crystal	symmetry	method	remark	result
DyScSb	P4/nmm	r2SCAN	4f moments left out; the magnetic order is undecided	largest local moment 0.29 Bohr magnetons; saturation magnetic polarisation J_s 0.05 T; Fermi-level spin polarization magnitude 24 %; energy of the lowest non-ferromagnetic order relative to the ferromagnetic state 1 meV per magnetic atom
NdRuBr	P-3m1	vdW-DF-cx	-	mean atomic volume 27.4 A^3/atom